Simulation summary

[PBEsol] tetragonal SnCdAg2S4 [I-42m, no. 121]: lowest optical phonon frequency at Γ (imaginary shown as negative) = 36.61 cm-1